Simulation summary

cubic Au (gold) (space group #225), substitutional Os on the Au site at the 1/2⟨110⟩ 60° dislocation, b = 1/2⟨110⟩, line direction ⟨110⟩, slip plane (111), defect spacing of 8.7 Å along the line; r2SCAN on PBEsol geometries (remark: this method missed its lab check in other metals); binding energy to the dislocation (positive = attractive) 0.07 eV
reaction MoF5(g) + 17/8 Si2H6(g) → MoSi2(s) + 1/4 SiF4(g) + 2 SiF2(g) + 51/8 H2(g); ωB97M-V with measured sublimation enthalpies and rev-vdW-DF2's formation energy of the solid (remark: this method missed its lab check); ΔrH(298 K) -6.48 eV
the reaction WH2Cp2* + H* → WH2(Cp)* + CpH* on W(110); harmonic transition-state theory on r2SCAN+rVV10//rev-vdW-DF2 (remark: the same calculation in rev-vdW-DF2 missed its lab check on barriers; an adsorbate's ring lies on the surface, and has nearly left its metal; the saddle is only one stage's, and another may be higher; the barrier may be far too high, as the path may not begin at the reactant's lowest pose; DFT didn't follow the whole path); log10 of the forward rate constant in site⁻¹ s⁻¹ at 200 °C and unit coverages -4.3; log10 of the forward rate constant in site⁻¹ s⁻¹ at 300 °C and unit coverages -1.3; log10 of the forward rate constant in site⁻¹ s⁻¹ at 400 °C and unit coverages 0.8
gas-phase reaction SiCl2I2 + HI → SiClI3 + HCl; CCSD(T)//ωB97X-D3(BJ); ΔrH(298 K) 12.3 kJ mol⁻¹